Compound; Symmetry; Case; Functional; Remark; Result
gallium nitride (GaN); -; complex formed by a sulfur-on-nitrogen substitution and a manganese-on-gallium substitution, charge 0, spin 5/2, about Cs symmetry, nucleus: Mn with 3 N at 2.02 to 2.03 Å and 1 S at 2.33 Å, part of the defect and with the most spin; HSE06 hybrid DFT; -; "net spin on the atom (in its Voronoi cell) 4.511 electrons; net s spin on the atom (in its PAW sphere) 0.037 electrons; net p spin on the atom (in its PAW sphere) 0.074 electrons; net d spin on the atom (in its PAW sphere) 4.230 electrons"
uncovered (110) face of copper; -; "Cl atom (in Cl4Mo; bonded to Mo, and to 2 Cu of the surface; one of 2 alike) of the adsorbed product of the step MoCl5 → MoCl4* + Cl*, adsorbed at an areal density of 0.93/nm²"; RPBE ΔSCF on r²SCAN+rVV10 geometries; "not checked against measurements; the product may have lower forms"; core-level Cl 2p3/2 binding-energy shift (relative to Cl bonded to H in gaseous HCl, after adding the adsorbate-free surface's work function) -4.25 eV
gaseous V(C12H18N)2 (C12H18N has SMILES c1c[cH-]c(CCN2CCCCC2)c1); -; from the crystal, s.g. P21/c, 2 f.u./primitive cell; r²SCAN on an unrelaxed geometry taken from a crystal; -; energy of the S = 1/2 state relative to the S = 3/2 state 66 kJ/mol
amorphous In-Ga-Zn-O (In:Ga:Zn = 5:1:3); -; "O atom (bonded to 2 In and 2 Zn; 2.99 Å from the defect) at an O vacancy holding one H (charge -1; as H on metal; the missing O was bonded to 4 In; nearest metals In at 1.8 Å, In at 1.9 Å, In at 2.1 Å, In at 2.8 Å and Ga at 3.7 Å)"; r2SCAN meta-GGA; "such values missed their lab check; a learned potential made the glass; it may ionize in a larger cell; metals trap two of the electrons, and in HSE06 such forms are almost never as stable as charge +1"; "quadrupole coupling C_Q of ¹⁷O 2.37 MHz; field-gradient asymmetry η 0.74"
monoclinic zirconia; #14; complex formed by a silicon-on-zirconium substitution and a lanthanum-on-zirconium substitution, charge 0, spin 1/2, about C1 symmetry, nucleus: Zr with 7 O at 2.08 to 2.27 Å, 2.27 Å from the atom with the most spin; r²SCAN on HSE06 geometries; "a lower, rearranged state exists; the isotropic part is numerically unsure by about 3 MHz; the isotropic part lacks core polarization; in a test radical the isotropic part was over 25% off the all-electron value"; isotropic ⁹¹Zr hyperfine coupling a 9.52 MHz
quartz-type germanium dioxide; -; complex formed by an yttrium-on-germanium substitution and a fluorine-on-oxygen substitution, charge +1, spin 1/2, about C1 symmetry, nucleus: Ge with 4 O at 1.71 to 1.77 Å, 4.03 Å from the atom with the most spin; PBEsol on HSE06 geometries; -; "quadrupole coupling eQVzz/h of ⁷³Ge 25.4 MHz; net spin on the atom (in its Voronoi cell) 0.000 electrons"
t-phase HfO2 (P42/nmc) with 12.5% Gd (cation-site basis) and 3.12% compensating O vacancies (O-site basis); -; epitaxial constraint: polar phase (111), biaxial strain 0%, orientation of lowest energy for this phase, 1 SQS, Hf28Gd4O62; r²SCAN+rVV10; "not checked against measurements; the tetragonal cell is distorted, and is tetragonal only on average"; mean optical permittivity 4.66
amorphous Ta2O5 with 4.7 OH groups/nm²; -; "surface O atom (bonded to 2 Ta, and to Ti of the adsorbate; 2.6 Å below the adsorbate-free surface's top heavy atom) beside the adsorbed product of the step O-H* + Ti(OiPr)4 → O-Ti(OiPr)3* + iPrOH, adsorbed at an areal density of 0.79/nm²"; r²SCAN on r²SCAN+rVV10 geometries; "one small patch, and a learned potential made the glass; the surface is metastable, as it has a lower form; the product may have lower forms"; "Bader charge of O (ground state) -1.18 e; Bader charge of O (with the core hole, counting its charge) -0.73 e"
TiN(100), initially bare, with N swapped for 2 O at 5.6 nm⁻²; -; recoil ejection of O from the surface, O bonded to 4 Ti atoms of the slab and 2.09 Å lower than the highest atom, initial velocity along the outward normal, 0.71 nm² supercell, T = 0 K; RPBE on r²SCAN geometries; not checked against measurements; frozen-atom removal energy (to take neutral O far away with every atom frozen) 7.97 eV
a-InGaO (In:Ga = 1:5); -; "Ga atom (neighbours O at 1.85, 1.87, 1.88 and 1.88 Å; nearest metal Ga at 2.98 Å; 5.17 Å from the defect) at an O vacancy with one H 2.8 Å away (charge 0; as H on metal; the missing O was bonded to 1 In and 2 Ga; the metals nearest to the vacant site are Ga at 2.1 Å, In at 2.2 Å, Ga at 2.6 Å, In at 2.8 Å and Ga at 3.2 Å)"; HSE06 on r²SCAN geometries; "not checked against measurements; a learned potential made the glass; this method's Ga and In couplings were 30 to 70% too small in two measured radicals; the isotropic part lacks core polarization; this form is never the stable one in HSE06"; "isotropic ⁶⁹Ga hyperfine coupling 53.9 MHz; principal ⁶⁹Ga hyperfine value (smallest in size) 52.0 MHz; principal ⁶⁹Ga hyperfine value (middle in size) 52.4 MHz; principal ⁶⁹Ga hyperfine value (largest in size) 57.2 MHz"
the reaction Al(CH3CH(CH2)CH3)2F* → Al(CH3CH(CH2)CH3)F* + CH3CH(CH2)CH3* on Al-terminated NiAl(100); -; -; RPBE//rev-vdW-DF2; this method puts whole depositions too far uphill; reaction energy (each species adsorbed separately) -0.69 eV
O2 adsorbed on Rh(211) precovered with hexafluoroacetylacetonate at 1.7 per nm²; -; 1.78 nm² cell, hfac: hexafluoroacetylacetonate; rev-vdW-DF2; "this method missed its lab check on clean surfaces; the layer has a lower arrangement that the search missed; the search may have missed a lower arrangement of the layer"; adsorption energy (negative if bound) -2.03 eV
bond scission in RuH2(PF3)4* yielding RuH(PF3)4* + H* on Al-terminated RuAl(100) after adsorption of an additional 14.9 Al atoms nm⁻²; -; supercell area of 1.61 nm²; RPBE//rev-vdW-DF2; the layer is metastable; energy of the transition state relative to the gas-phase reactant 0.69 eV
(101) surface of α-cristobalite SiO2 with a single-silanol density of 4.9 nm⁻²; -; etch step (*O)3Si(NH2) + H2O(g) → (*O)2Si(NH2)(OH) + *OH (H2O breaking the Si-O back bond), cell area 1.63 nm²; HSE06-D3(BJ)//r²SCAN+rVV10 with a CCSD(T) cluster correction; r2SCAN+rVV10 missed its lab check on barriers; activation barrier (from the adsorbed state) 1.86 eV
8-formula-unit BaTiO3 perovskite supercell with 2 Pb substituted for Ba; -; one fully relaxed SQS supercell, Cm symmetry, apc ≤ bpc ≤ cpc; DFT (PBEsol); not checked against measurements; "lattice constant a 3.954 Å; lattice constant b 3.954 Å; lattice constant c 4.034 Å; volume per formula unit 63.06 Å³; mean bond angle at the anions that join octahedra 171.7 degrees; largest deviation of a cell angle from 90° 0.2 degrees"
zinc oxide (ZnO); -; complex formed by a magnesium-on-zinc substitution and a silver-on-zinc substitution, charge +1, spin 1, about C1 symmetry, nucleus: O with 3 Zn at 1.96 to 2.01 Å and 1 Ag at 2.08 Å, 2.08 Å from the atom with the most spin; HSE06 hybrid DFT; -; net p spin on the atom (in its PAW sphere) 0.184 electrons